First-principles data

[DFT (r2SCAN)] Nb2NiP (10-1) (No. 11), top layer P, then Nb: direction-averaged surface stress (tensile positive) = 1.4 N/m
[r2SCAN+rVV10 with HSE06 band edges] Cs2CdSn3Se8 (No. 19), Sb incorporated on the Sn sublattice (Sb_Sn), Wyckoff position 4a at (0.23, 0.43, 0.98), chemical potentials most favourable to the defect: E_f(q = +1, EF = E_VBM) = -0.47 eV
[r2SCAN+rVV10 with HSE06 band edges] elpasolite Cs2NaErCl6, missing Na atom (V_Na), at the allowed chemical potentials that minimize its formation energy (remark: further charges may be stable): ΔHf (EF = E_VBM + Eg/2) = -0.40 eV
[r2SCAN+U] Mn(SeO3)2 (001) (No. 14), top layer a half-occupied layer of Mn, then O: surface relaxation Δz of the outer Mn atoms (relative to the slab center, outward positive) = -1.91 Å
[r2SCAN with HSE06 band edges] ordered Mg0.2Zn0.8O (No. 156), missing O atom (V_O), 1b position, (x, y, z) = (1/3, 2/3, 0.82), growth chemical potentials giving the defect its lowest E_form (remark: further charges may be stable): E_f(q = +2, EF = E_VBM) = -2.32 eV, E_f(q = +1, EF = E_VBM) = -0.56 eV, E_f(q = 0, EF = E_VBM) = 0.76 eV
[hybrid DFT (HSE06)] Li4TaNb3O12 (R3), Ti on Ta's site (remark: further charges may be stable): (3+/2+) defect level above the top of the valence band = 1.26 eV, (3+/2+) defect level below the bottom of the conduction band = 3.85 eV, (2+/-) defect level above the top of the valence band = 1.35 eV, (2+/-) defect level below the bottom of the conduction band = 3.77 eV
[r2SCAN+rVV10] Ta2PtSe2S4 (No. 12): Fermi-level DOS including spin-orbit effects = 0.14 per eV per atom
[hybrid DFT (HSE06)] Ti0.75V0.25O2 (No. 61), random solid solution: computed energy band gap = 2.57 eV
[r2SCAN with HSE06 band edges] rock-salt BaO, N incorporated on the O sublattice (N_O): number of unpaired electrons in the +3 charge state = 2, number of unpaired electrons in the +1 charge state = 0.00, number of unpaired electrons in the 0 charge state = 1, number of unpaired electrons in the -1 charge state = 0.00
[hybrid DFT (HSE06)] wurtzite AlN (P63mc), Ga on Al's site next to a vacancy of N: (3+/2+) defect level above the top of the valence band = 0.83 eV, (3+/2+) defect level below the bottom of the conduction band = 4.77 eV, (2+/+) defect level above the top of the valence band = 0.84 eV, (2+/+) defect level below the bottom of the conduction band = 4.76 eV, (+/0) defect level above the top of the valence band = 4.06 eV, (+/0) defect level below the bottom of the conduction band = 1.53 eV
[r2SCAN+rVV10 with HSE06 band edges] Na2PbI4 (No. 65), Mg incorporated on the Na sublattice (Mg_Na) (remark: further charges may be stable): number of unpaired electrons in the +1 charge state = 0.00, number of unpaired electrons in the 0 charge state = 1
[DFT (r2SCAN)] ZrRu3C (111) (No. 221), top layer C, then ZrRu3: WF = 4.88 eV
[r2SCAN+rVV10] CdSn2As2 (10-11) (No. 166), top layer Sn, then As and, on the other side, top layer Cd, then Sn: mean surface energy γ = 0.74 J/m2, isotropic part of the mean tensile surface stress = -0.2 N/m
[DFT (r2SCAN)] NbCoIrZn (F-43m), (110) surface, ending in NbCoIrZn over NbCoIrZn: magnetization integrated within the sphere around each topmost Co atom = 1.68 Bohr magnetons
[DFT (r2SCAN)] PtN2 (110) (No. 205), top layer PtN2 (out of Pt2N2), then N and, on the other side, top layer N, then Pt (out of Pt2N2) and N: mean surface energy γ = 2.79 J/m2, isotropic part of the mean tensile surface stress = -0.4 N/m
[DFT (r2SCAN)] Hf3Ge2 (No. 127), neutral missing Hf atom (V_Hf), under Hf-rich growth conditions, 2a site at x = 0, y = 0, z = 0: formation energy without structural relaxation = 3.41 eV
[r2SCAN with HSE06 band edges] monoclinic HfO2 (No. 14), Ta incorporated on the Hf sublattice (Ta_Hf): zero-phonon energy for hole capture at a centre of charge 0 = 4.46 eV, lattice reorganization energy λ (h⁺ capture, initial q = 0) = 0.83 eV, average phonon energy for hole capture in charge state 0 = 79 meV, lower-bound estimate of the Huang–Rhys parameter S for hole trapping in charge state 0 = 10.6, classical barrier height Eb for nonradiative h⁺ capture at q = 0 = 3.96 eV, peak emission energy Eem for hole capture at charge 0 (if radiative) = 3.63 eV
[r2SCAN+rVV10] ordered GeTe0.875Se0.125 (11-20) (No. 160), top layer a half-occupied layer of Ge2Te4, then Ge: direction-averaged surface stress (tensile positive) = 0.2 N/m
[DFT (r2SCAN)] Ba2ScGaO5 (011) (No. 74), top layer a half-occupied layer of Sc, then O: surface relaxation Δz of the outer Sc atoms (relative to the slab center, outward positive) = -0.40 Å
[hybrid DFT (HSE06)] Ag2HgSiS4 (No. 121), missing Si atom (V_Si): (2+/0) defect level above the top of the valence band = 0.94 eV, (2+/0) defect level below the bottom of the conduction band = 0.59 eV, (0/-) defect level above the top of the valence band = 1.17 eV, (0/-) defect level below the bottom of the conduction band = 0.36 eV, (-/2-) defect level above the top of the valence band = 1.18 eV, (-/2-) defect level below the bottom of the conduction band = 0.35 eV
[hybrid DFT (HSE06)] Ca4As2S (100) (No. 122), top layer a half-occupied layer of S, then 2 Ca, from the bulk band edges: ionization potential (IP) = 3.99 eV
[r2SCAN with HSE06 band edges] Li2Mg2(SO4)3 (No. 60), Li antisite on the Mg site (Li_Mg) (remark: further charges may be stable): ZPL (e⁻ capture at q = 0) = 5.66 eV, Franck-Condon shift dFC for capture of an electron by a center of charge 0 = 1.66 eV, mean energy of the phonons coupled to electron capture by a center of charge 0 = 94 meV, Huang–Rhys factor (lower bound) for electron capture in the 0 charge state = 17.7, classical ΔEb for nonradiative electron capture at charge 0 = 2.41 eV, PL band maximum ħω_max for radiative capture of a CBM electron in charge state 0 = 4.00 eV
[DFT (r2SCAN)] TiTa2O6 (100) (No. 136), top layer 3 O, then TiTa2: direction-averaged surface stress (tensile positive) = -0.1 N/m
[r2SCAN+rVV10 with HSE06 band edges] RbBSe3 (P21/c), interstitial H: number of unpaired electrons in the +1 charge state = 0.00, number of unpaired electrons in the 0 charge state = 1, number of unpaired electrons in the -1 charge state = 0.00